First-principles data

Within revTPSS, HfTi$_{2}$ZrO$_{8}$ (I$\bar{4}$) (remark: doubtful: it includes the strain energy of another functional's geometry) is found to have a Hf$_{3}$ZrO$_{8}$–Ti$_{3}$ZrO$_{8}$ mixing energy (I$\bar{4}$2m endmembers as reference) of -47.77 meV/atom.